r2SCAN+D3(BJ)-ATM+SOC gives ZrTa$_3$Nb$_4$ (P4/mmm) a D(E) averaged from about 0.4 eV below to about 0.4 eV above E$_F$ of 1.428 states/eV per atom.
r²SCAN gives Y$_4$ScAlO$_9$ (P2$_1$/c) a ΔE$_f$ of -3.71 eV/atom.
r²SCAN predicts that Ti$_7$NbMo$_2$Ni$_2$ (I4mm) has a ΔE$_f$ of -0.11 eV/atom.
TM gives the (010) surface of InAlSe2 (P-1) (5.0 Å film) (remark: doubtful: it includes the strain energy of another functional's geometry) a surface energy γ of 0.22 J/m2.
r²SCAN predicts that a ZrTiCoPd(110) slab (P4mm) (film thickness 6.3 Å) has a surface energy γ of 1.72 J/m2.
SevenNet-l3i5 (machine-learned potential) gives Na6H2Cl3F (Cm) a bulk modulus K of 22 GPa.
DFT-LDA gives Ru$_2$Rh (P$\bar{3}$m1) a D(E) averaged from about 0.2 eV below to about 0.2 eV above E$_F$ of 1.002 states/eV per atom.
GGA-PBEsol gives Te substituting for Sb (site 1 of 2) in ordered AlAs$_{0.6}$Sb$_{0.4}$ (Cm) (1 out of 6) a ΔE$_{sub}$ of 0.32 eV.
HSE12s+SOC gives an ultrathin sheet of Ca$_2$HgBr$_6$ (C2/m) (1-layer) an effective mass of electrons of 0.76 mₑ.
HSE predicts that a neutral vacant Zn site (next to 1 S) in HgZn$_4$STe$_4$ (Cm) (calculated in a cell of 30 atoms) has a calculated max. energy gap near E$_F$ of 1.435 eV and a calculated gap between the highest occupied and lowest unoccupied levels of 0.000 eV.
GGA-PBEsol gives K$_2$Mg$_2$CuAgSe$_4$ (P$\bar{1}$) a Hill shear modulus of 5.99 GPa, an aggregate Young's modulus Y (VRH) of 16.24 GPa, a highest zone-center phonon frequency of the computed cell of 335.0 cm^-1, a Poisson's ratio (Voigt–Reuss–Hill average) of 0.354, a polycrystalline P-wave velocity of 2.602 km s⁻¹ and a polycrystalline transverse sound velocity of 1.235 km s⁻¹.
DFT-LDA predicts that Fe3B2 (P4/mbm) (remark: doubtful: it includes the strain energy of another functional's geometry) has a ΔE$_f$ of -0.39 eV/atom.
optB88-vdW gives a neutral vacant Se site (site 1 of 5) in Ta$_2$W$_2$S$_3$Se$_5$ (P3m1) (48-atom cell, μ$_i$ = μ$_i$(pure element)) (remark: doubtful: it includes the strain energy of another functional's geometry) a defect formation enthalpy ΔH$_f$ of 3.16 eV.
PBEsol+SOC predicts that Fe$_2$Mn (P$\bar{3}$m1) has a D(E) averaged from about 0.4 eV below to about 0.4 eV above E$_F$ of 1.263 states/eV per atom, a largest on-site spin moment of 1.975 Bohr magnetons and a magnitude of the largest atomic orbital magnetic moment of 0.044 Bohr magnetons.
BEEF-vdW predicts that a Ti$_3$RuPd$_4$(110) slab (P4/mmm) (film thickness 6.7 Å) has a D(E) averaged from about 0.2 eV below to about 0.2 eV above E$_F$ of 0.958 states/eV per atom.
LAK gives a neutral vacant K site in KInH (R$\bar{3}$m) (24-atom cell, μ$_i$ = μ$_i$(pure element)) (remark: doubtful: it includes the strain energy of another functional's geometry) a defect formation enthalpy ΔH$_f$ of 0.81 eV.